First-principles data

According to r2SCAN, the Ag<sub>Pt</sub> defect (next to 2 Co, 4 Fe, 2 Ni and 4 Pt) in Co<sub>2</sub>Fe<sub>4</sub>Ni<sub>5</sub>Pt<sub>5</sub> (Amm2) (site fraction 1/10) has a lattice constant a of 3.732 Å, a lattice parameter b of 7.513 Å, a cell parameter along the c axis of 14.44 Å, a doped-site bond distance d<sub>avg</sub>, averaged over the 12 nearest neighbours of 2.682 Å and a per-atom volume change ΔV/V<sub>0</sub> of 0.322 %.

According to PBEsol+DMFT, Na2NiSnO4 (P2/m) has a largest persistent d-electron local moment in the paramagnet of 1.889 Bohr magnetons and a largest unscreened (instantaneous) d-shell local moment of 1.919 Bohr magnetons.

At the r2SCAN level, Ga substituting for Al (next to 4 Rh and 4 Ru) in RuRhCoAl3 (P4mm) (1 in 12) shows a DOS near E<sub>F</sub> (about ±0.4 eV) of 0.363 states/eV per atom.

According to r2SCAN, a CsF<sub>2</sub>(001) slab (I4/mmm) (7.1 Å slab) has a DOS near E<sub>F</sub> (about ±0.2 eV) of 1.871 states/eV per atom.

According to r2SCAN, Bi substituting for Se (next to 1 Sn and 2 Ta) in a sheet of TaSnSSe3 (4.17% Bi) (remark: doubtful) has an electron work function of 5.28 eV.

At the r2SCAN level, BiTe<sub>3</sub>Y<sub>4</sub> (Cmmm) shows a lattice constant a of 8.767 Å, a lattice parameter b of 12.41 Å, a cell parameter along the c axis of 4.391 Å, a D<sub>calc</sub> of 6.586 g/cc, an avg. NN distance r<sub>NN</sub> of 3.101 Å and an average distance from Te to its 6 nearest neighbors of 3.103 Å.

According to PBEsol, a KS<sub>2</sub>Ti(11-20) slab (R3m) (3.5 Å slab) (remark: doubtful: the cell's symmetry or starting geometry may have kept it from a lower structure) has an E<sub>surf</sub> of 0.33 J/m².

According to CAM-B3LYP, BaO<sub>8</sub>Sr<sub>5</sub>Ti (Immm) (far configuration) (remark: doubtful: it includes the strain energy of another functional's geometry) has a pair interaction energy (negative = attractive) of -0.059 eV.

At the HSE06 level, the Al<sub>Pt</sub>[0] defect (5-fold site) in Al<sub>2</sub>BaPt<sub>2</sub> (P4/nmm) (30-atom simulation cell, with respect to the elemental phases) (remark: doubtful: it includes the strain energy of another functional's geometry) shows a defect formation enthalpy ΔH<sub>f</sub> of 2.08 eV.

According to r2SCAN, InLa<sub>4</sub>Te<sub>3</sub> (I4/mmm) has a ΔE<sub>f</sub> of -1.56 eV/atom.

At the PBEsol level, a La<sub>3</sub>P<sub>2</sub>Pt<sub>3</sub>(001) slab (Cmcm) (7.7 Å slab) shows an E<sub>surf</sub> of 1.25 J/m².

At the r2SCAN level, a BaIrP<sub>2</sub>Rh(100) slab (I-4m2) (5.9 Å slab) (remark: doubtful: the cells may differ in a second way, such as a distortion that only some of them made, so their differences needn't come from the stated change) shows an electron work function of 4.05 eV.